Calculated properties

Within HSE06 on r²SCAN geometries, Na interstitial at the c-type screw TD in aluminum nitride (space group P63mc) (Burgers vector [0001], line along [0001], lowest core structure found, one defect per 10.0 Å of line) (remark: the same calculation in r2SCAN missed its lab check in Si; the core shifts or is rebuilt, so it depends on the defects' spacing) is found to have a defect–dislocation interaction energy at EF = Eg/2 above the VBM, attraction counted as positive, charge -1 at the core and +1 in bulk of 3.88 eV, a defect–dislocation binding energy for q = +1, positive for attraction of 3.73 eV and a defect–dislocation binding energy for q = -1, positive for attraction of 8.89 eV.

In2O3:Ge (Ia-3, [Ge] = 4.8×10²⁰ cm⁻³, 1.56% of In sites) (periodic array of neutral dopants, site beside 6 O, at the undoped r2SCAN lattice, site symmetry -3, no spin-orbit coupling) was studied in r²SCAN (remark: the same calculation in HSE06 missed its lab check; another form is close in energy, and other methods may prefer it), where its theoretical ΔEg (undoped host, same electron density, jellium background) equals -0.009 eV, its blue shift of the absorption edge of the undoped host at the same electron concentration in jellium equals 0.846 eV, its optical mass of the pristine host at the same free-electron density with compensating jellium equals 0.329 m0 and its unscreened Drude plasma energy with the dopants replaced by jellium at the same free-electron density equals 1.41 eV.

Within r²SCAN, B on Ge's site next to interstitial O in diamond-cubic Ge (space group Fd-3m) (at the measured lattice, charge -1, C1 but nearly Cs symmetry, local vibrational mode: the 2nd highest of 5, shared by the defect's O and B) is found to have a harmonic frequency ω of 593 cm^-1, a harmonic frequency calculated in the 64-atom host supercell with one k-point of 584 cm^-1, a harmonic local-mode frequency with boron-10 substituted for the defect's boron-11 atom of 604 cm^-1 and a harmonic vibrational frequency with ¹⁸O substituted for ¹⁶O at the defect O atom of 578 cm^-1.

The band of the bend of SiH bonded to three Si (2 modes per cell) beside the reacting site before the step H2O(g) → OH* + H* (at two bonded surface atoms (bare Si and bare Si)) on otherwise H-covered Si(110) (1.3 nm² cell) was studied in GGA-PBEsol (remark: not checked against measurements), where its IR intensity per cell with the field normal to the surface equals 0.8 km/mol.

Within DD-PBE0 on HSE06 geometries, Pb_{Ga} in beta-gallium oxide (space group C2/m) (charge 0, spin 1/2, on the Ga site with 6 O at a mean 2.00 Å, about Cs symmetry, nucleus: O with 3 Ga at 1.86 to 2.07 Å and 1 Pb at 2.34 Å, 2.34 Å from the atom with the most spin, mean of 2 alike) (remark: this charge is never the stable one) is found to have a ¹⁷O hyperfine coupling (Axx + Ayy + Azz)/3 of -53.2 MHz, an A_dip(¹⁷O) (A∥ = A_iso + 2A_dip) of -11.4 MHz, a ¹⁷O NQCC of -2.65 MHz and an atomic spin population (Voronoi partitioning) of 0.070 electrons.

Within rev-vdW-DF2, the band of the rock of CH3 bonded to N (the highest in wavenumber of 3 such; 3 modes per cell) at the reacting site before the step O-Mo(NMe2)3* → O-MoH(NMe2)2* + MeN=CH2 (earlier: Mo(NMe2)4 binds at O-H and loses NMe2 as HNMe2) on α-cristobalite SiO2(101) slab bearing 4.9 single silanols (≡Si-OH) per square nanometer of surface (1.6 nm² cell) (remark: not checked against measurements) is found to have an IR intensity per cell with the field normal to the surface of 3.3 km/mol.

a bilayer of WSiGeN4 (N-Si-N-W-N-Ge-N from the bottom) on MoSi2N4 in AbBcBbA CbBaBbC stacking (sites lettered from the bottom, anions in capitals, strained to a common lattice) was studied in HSE06 on r²SCAN+rVV10 geometries (remark: not checked against measurements), where its theoretical energy gap equals 1.8 eV.

Within r²SCAN, interstitial Pd in TiSi2 (space group Cmcm) is found to have a Bader charge on Pd of -2.40 e, a Pd magnetic moment of 0 Bohr magnetons, a defect relaxation volume of 25.1 Å3, a d_min(Pd-Si) of 2.22 Å and a d_min(Pd-Ti) of 2.80 Å.

An O atom (bonded to 2 In and 1 Ga; to 3 In and 1 Ga without the defect; 2.91 Å from the defect) at interstitial H (charge +1; as a hydroxyl; nearest metals Ga at 2.6 Å, Zn at 2.6 Å, In at 2.7 Å, In at 2.7 Å and In at 2.7 Å) in amorphous In-Ga-Zn oxide (In:Ga:Zn = 2:3:1) was studied in r²SCAN (remark: such values missed their lab check; a learned potential made the glass; the structure isn't a minimum in HSE06; includes a lasting rearrangement of the glass), where its nuclear quadrupole coupling constant C_Q of ¹⁷O equals 3.48 MHz and its ηQ equals 0.79.

A nearest-neighbor O_{i}–Hf_{Zr} pair in monoclinic zirconia (space group P21/c) (charge -1, spin 1/2, about C1 symmetry, nucleus: O with 2 O at 2.04 to 2.33 Å and 3 Zr at 2.11 to 2.35 Å, part of the defect and with the most spin) was studied in PBEsol on HSE06 geometries (remark: this charge is never the stable one), where its ¹⁷O hyperfine coupling (Axx + Ayy + Azz)/3 equals -36.2 MHz, its A_dip(¹⁷O) (A∥ = A_iso + 2A_dip) equals -83.8 MHz, its ¹⁷O NQCC equals -6.99 MHz and its atomic spin population (Voronoi partitioning) equals 0.532 electrons.

Within RPBE, Ge at a Σ = 13 (320)[001] symmetric tilt GB in face-centred cubic Cu (one solute atom per 0.69 nm²) (remark: only its sign in r2SCAN was checked against measurements) is found to have a Rice-Wang change in work of separation per solute atom, solute left in its as-cleaved position (negative if embrittling) of -0.46 eV.

A Hf atom (bonded to 3 N and 5 C) of intact adsorbed HfCp(NMe2)3 on clean (111) surface of palladium (coverage 0.95 per nm²) was studied in RPBE ΔSCF on r²SCAN+rVV10 geometries (remark: its lab check passed, but had no case like this; its calibration, in a metal, may not carry over; less sure for a transition metal in a compound), where its binding energy of the Hf 4f7/2 photoemission line (zero at the Fermi level, calibrated using one measured line) equals 15.88 eV.

Within transition-state theory on r²SCAN+rVV10, one Ar atom in Hf2Si2O5N2 (amorphous) (remark: not checked against measurements; a learned potential made the glass; uncertain by an order of magnitude or more; a real film may be far more permeable; in some cells what the saddle joins is unconfirmed, or the top is approximate, as no saddle converged) is found to have a dilute-gas permeability at 25 °C (log10 of the value in mol/(m s Pa), median of 5 cells) of -72.0, a dilute-gas permeability at 200 °C (log10 of the value in mol/(m s Pa), median of 5 cells) of -50.8, a dilute-gas permeability at 400 °C (log10 of the value in mol/(m s Pa), median of 5 cells) of -40.0 and a dilute-gas permeability at 900 °C (log10 of the value in mol/(m s Pa), median of 5 cells) of -29.0.

the reaction RhCp(CO)2* + O* → RhCp(CO)* + CO2* on Rh(100) was studied in harmonic transition-state theory on optB88-vdW//rev-vdW-DF2 (remark: the same calculation in rev-vdW-DF2 missed its lab check on barriers; a ligand is bound by another atom than usual; an adsorbate's ring lies on the surface, and has nearly left its metal; only an estimate, as no saddle converged), where its log10 of the reverse reaction rate per site in s⁻¹ at unit coverages and 300 °C equals 5.9.

Within r²SCAN+rVV10 on rev-vdW-DF2 geometries, an ordered monolayer of the carboxylic acid C13H10O2 (R-COOH → RCOO* + ½ H2, R = biphenyl-4-yl) on bare (110)-oriented RuAl surface (3.99 molecules per nm², 2 per cell) (remark: not checked against measurements; r2SCAN+rVV10's magnetism here may be an artefact) is found to have an energy of reaction per attached molecule starting from the unfunctionalised substrate and the gas (negative if downhill) of -2.07 eV and a bare-surface work function Φ0 of 4.81 eV.

Within r²SCAN on HSE06 geometries, Ga on In's site next to interstitial O in bixbyite In2O3 (space group Ia-3) (charge +1, spin 1/2, on the In site with 6 O at a mean 2.19 Å, about C1 symmetry, nucleus: Ga with 6 O at 1.90 to 2.21 Å, part of the defect, 2.01 Å from the atom with the most spin) (remark: the isotropic part lacks core polarization; in a test radical the isotropic part was over 25% off the all-electron value) is found to have a Fermi contact term for ⁶⁹Ga of -39.9 MHz and a ⁶⁹Ga anisotropic hyperfine parameter b (A∥ = a + 2b) of -0.90 MHz.

Si3H8* → SiH3SiH2* + SiH3* on tetragonal MoSi2(112) (Si-terminated) with 8.1 Cl/nm² preadsorbed (1.24 nm² cell) was studied in RPBE//rev-vdW-DF2 (remark: the layer has a lower arrangement that the search missed; the surface itself rearranges; the layer rearranges into a higher form than its reference, and a lower one may exist; may include a further rebuilding of the surface; DFT didn't follow the whole path), where its apparent activation barrier, referenced to the gas-phase reactant equals 4.26 eV and its transition-state energy relative to that on the clean surface, both referenced to the gas phase equals 3.23 eV.

the gas-phase dissociative electron attachment e⁻ + ScEt2(NH2) → ScEt(NH2)⁻ + C2H5 was studied in ωB97M-V//ωB97X-D3(BJ) (remark: not checked against measurements), where its Eth (thermochemical, 0 K) equals 2.19 eV.

the product complex of the gas-phase ligand exchange Cu(iPr-amd) + SiH2I2 → CuI + SiH2IN(C(CH3)(NCH(CH3)2))(CH(CH3)2) (singlet; iPr-amd: N,N'-diisopropylacetamidinate) was studied in PBE0-D3(BJ)//ωB97X-D3(BJ) (remark: not checked against measurements), where its H_rel (298 K, separated reactants as zero) equals -276.9 kJ mol⁻¹.

An O atom (of a hydroxyl; neighbours Ga at 1.89 Å (which has 4 O), Zn at 2.10 Å (5 O), Zn at 2.21 Å (4 O); H at 0.977 Å; 0.98 Å from the defect) at interstitial H (charge +1; as a hydroxyl; nearest metals Zn at 2.3 Å, Ga at 2.5 Å, Ga at 2.6 Å, Zn at 2.7 Å and Ga at 3.1 Å) in amorphous In-Ga-Zn-O (In:Ga:Zn = 1:3:6) was studied in LAK ΔSCF on r²SCAN geometries (remark: a learned potential made the glass; without the cell's charged background, about 0.2 eV higher per unit of positive charge), where its O 1s XPS binding energy shift vs. the mean over O atoms in the defect-free film equals 2.34 eV.

Within DD-PBE0 on HSE06 geometries, a nearest-neighbor Mn_{Ga}–In_{Ga} pair in gallium nitride (charge -1, spin 5/2, about Cs symmetry, nucleus: Mn with 4 N at 2.06 to 2.07 Å, part of the defect and with the most spin) (remark: transition-metal guests' couplings missed their lab check; the orbital term is left out, and may be large) is found to have an A_iso(⁵⁵Mn) of -103 MHz and an A_aniso(⁵⁵Mn) (A∥ = A_iso + 2A_aniso) of 0.23 MHz.

an undercoordinated In with one dangling bond, two bonds to P and one to O near the interface of Al2O3-capped, In-terminated InP(001) (0.4 Å into the InP from interface 2, the lower cation-terminated (001) face of InP against Al2O3, total charge 0, reaction: In-H + H2O → In-OH + H2) was studied in r²SCAN + transition-state theory with a kT/h prefactor (remark: one path at one site in one model; an end point may not be fully relaxed; the path dips below its start; not checked against measurements), where its common logarithm of the forward rate coefficient in s⁻¹, with zero-point correction, at 125 °C equals 4.2 and its common logarithm of the forward rate coefficient in s⁻¹, with zero-point correction, at 400 °C equals 8.0.

Interstitial Pt diffusion in titanium silicon carbide (space group P63/mmc) was studied in r²SCAN, where its Q_Bader(Pt), lowest-energy state equals -2.01 e, its m_Pt, lowest-energy state equals 0 Bohr magnetons, its defect relaxation volume in the ground state equals 14.3 Å3, its shortest Pt-Si distance in the lowest-energy state equals 2.31 Å and its shortest Pt-Ti distance in the lowest-energy state equals 2.52 Å.

the aqueous cleavage of the Si-N bond of Si(SiH3)3-NHSiH3 (a cluster model of silicon-rich nitride) by F⁻ (3 further explicit waters, etchant at 1 mol/L, associative path) was studied in ωB97M-V/SMD//B3LYP-D4 (remark: this method missed its lab check; the vibrations don't confirm a saddle; ωB97M-V's Si-N barriers are far below those from measured etch rates), where its gas-phase electronic contribution to the activation free energy at 25 °C equals -44.9 kJ mol⁻¹, its continuum solvation correction ΔΔG_solv to the free-energy barrier at 25 °C equals 53.3 kJ mol⁻¹, its contribution of the zero-point energy change to the free energy of activation at 25 °C equals 6.2 kJ mol⁻¹, its thermal enthalpy term in the activation free energy at 25 °C equals -2.3 kJ mol⁻¹ and its -TΔS term in the Gibbs free energy barrier at 25 °C equals 61.8 kJ mol⁻¹.

Within DD-RSH-CAM, Mg_{i} in Al8SbAs7 (space group F-43m) (an ordered alloy) is found to have a r_min(Mg–As), charge state q = +2 of 2.53 Å.

A Ga atom (bonded to 4 O; 3.89 Å from the defect) at an O vacancy (charge +2; the missing O was bonded to 2 Ga and 1 Zn; nearest metals Ga at 1.8 Å, Zn at 2.5 Å, Ga at 2.6 Å, Ga at 2.7 Å and Ga at 3.4 Å) in amorphous gallium-zinc oxide (1:1 Ga:Zn) was studied in LAK on r²SCAN geometries (remark: such values missed their lab check; a learned potential made the glass; includes a lasting rearrangement of the glass), where its ⁷¹Ga NMR quadrupolar coupling parameter C_Q equals -19.3 MHz.

Within harmonic transition-state theory on rev-vdW-DF2, the reaction Si2Cl6* → 2 SiCl3* on Co/Si-terminated CoSi(100) precovered with 20.5 Co per nm² (1.17 nm² cell) (remark: this method missed its lab check on clean surfaces' barriers; it may split as it lands; the path may rise further; only an estimate, as no saddle converged; may be too fast, as any rise to the separated fragments isn't counted; further bonds break past the saddle) is found to have a log10(k1/s⁻¹), forward step, T = 200 °C of 12.1, a log10(k1/s⁻¹), forward step, T = 300 °C of 12.1 and a log10(k1/s⁻¹), forward step, T = 400 °C of 12.1.

Within r²SCAN on HSE06 geometries, a nearest-neighbor H_{i}–Al_{Hf} pair in ferroelectric orthorhombic hafnium oxide (charge +1, spin 1/2, about C1 symmetry, nucleus: O with 2 Hf at 2.04 to 2.13 Å and 1 O at 2.29 Å, with the most spin) (remark: a lower, rearranged state exists; the electron may be partly the host's own; in a test radical the isotropic part was over 25% off the all-electron value) is found to have a ¹⁷O hyperfine coupling (Axx + Ayy + Azz)/3 of -74.6 MHz and an A_dip(¹⁷O) (A∥ = A_iso + 2A_dip) of -90.6 MHz.

The etch step *RuO2 + *F → RuO2F(g) (the Ru is an adatom, and takes F from the terrace) on Ru(10-10) with 9.8 F/nm² on the terrace (0.92 nm² cell) was studied in r²SCAN+rVV10 (remark: r2SCAN+rVV10's magnetism here may be an artefact), where its Ru-F separation at the saddle point (bond formed in the reaction) equals 2.38 Å, its Ru-F separation at the saddle point (bond broken in the reaction) equals 2.06 Å and its lower bound on the imaginary frequency of the transition state equals 94 cm^-1.

The adsorbed product of the step O-H* + SiH3(NiPr2) → O-SiH3* + HNiPr2 on a-Al2O3 functionalized with OH at 7.2 groups/nm² (coverage 0.90 per nm²) was studied in r²SCAN on r²SCAN+rVV10 geometries (remark: one small patch, and a learned potential made the glass; the surface is metastable, as it has a lower form; the product may have lower forms), where its adsorbate-induced vacuum level shift relative to the adsorbate-free surface equals 0.12 eV.

S segregated at the Σ5 (210)[001] symmetric tilt grain boundary in bcc W (one solute atom per 0.90 nm²) was studied in GGA-PBEsol (remark: the same calculation in r2SCAN missed its lab check), where its solute binding energy at the most stable site relative to a substitutional site in bulk W, negative if bound equals -3.15 eV.

Within PBEsol on r²SCAN+rVV10 geometries, a shorted capacitor of wurtzite Al0.67Sc0.33N (0001) between Mo(110) electrodes (8 cation planes thick, ordered alloy with zigzag chains of the rarer cation, bcc Mo strained to fit the film, abrupt single-domain model, with Hf in place of all the outermost cations at its top interface, polarized toward the top interface) (remark: not checked against measurements) is found to have a change in electron barrier height at the top interface relative to the stoichiometric interface of -0.41 eV.